Calculated properties

## V2IrCoGe2 (space group Pm, no. 6), Ir-site Ru (Ru_Ir) (site 3 of 4), 1 of 8 replaced
r²SCAN+rVV10 results
substitution energy: 1.3 eV